First-principles data

vdW-DF3-opt1 gives rhombohedral Sc₈Si₄TeSe₃ [R-3m, no. 166] (remark: doubtful: it includes the strain energy of another functional's geometry) an alloy formation enthalpy from the R-3m parent compounds Sc₂SiTe and Sc₂SiSe of 13.38 meV/atom.